formula; space group; functional; result
Nb₂Cu; No. 129; r2SCAN meta-GGA; "volume-normalised absorption cross-section of a small spherical particle in water over 400–700 nm 10 μm²/μm³; volume-normalised absorption cross-section of a small spherical particle in water over 700–1350 nm 3.7 μm²/μm³"
Ni₆GaSi; No. 123; r2SCAN meta-GGA; "unscreened intraband plasma energy 2.69 eV; unscreened plasma energy (minimum over polarisation directions) 2.57 eV; energy of the lowest plasmon mode 19.08 eV; −ε_1/ε_2 at 633 nm 0.51; solar absorptance of an opaque sample 32 %; daylight transmittance of a 10 nm film 18 %"
Hf₂SeS₃; No. 164; HSE06 hybrid DFT; calculated VBM–CBM gap 1.5 eV
CsCl-type CsI; Pm-3m; r2SCAN+SOC; "SOC-induced valence-band spin splitting 0.00 meV; valence-band spin-splitting coefficient α 0.00 eV Å; conduction-band spin splitting Δ_c 0.00 meV; conduction-band spin-splitting coefficient α 0.00 eV Å"
Ba₆Y₂Ga₄O₁₅; No. 13; r2SCAN meta-GGA; "minimum Ga–O interatomic distance 1.81 Å; minimum Y–O interatomic distance 2.21 Å; minimum Ba–O interatomic distance 2.51 Å"
C₂H₆S₂; No. 14; r2SCAN+rVV10 shifted to the HSE06 gap; "refractive index at 589 nm in a direction 11° from the a axis 1.70; n_b(589 nm) 1.82; 589 nm refractive index for polarization 17° off the c-axis 1.86"
CsCaBi; No. 129; r2SCAN+rVV10; "per-atom electron population of the occupied Cs(5p) states 6.0; centroid of the occupied Cs 5p PDOS (E_VBM = 0) -9.20 eV; per-atom electron population of the occupied Bi(6s) states 1.8; centroid of the occupied Bi 6s PDOS (E_VBM = 0) -9.13 eV; per-atom electron population of the occupied Bi(6p) states 4.9; centroid of the occupied Bi 6p PDOS (E_VBM = 0) -0.52 eV"
Sr₃PtIn₃Ge₂; No. 189; r2SCAN meta-GGA; "unscreened intraband plasma energy 2.82 eV; unscreened plasma energy (minimum over polarisation directions) 2.45 eV; energy of the lowest plasmon mode 12.27 eV; −ε_1/ε_2 at 633 nm 0.06; solar absorptance of an opaque sample 46 %; daylight transmittance of a 10 nm film 22 %"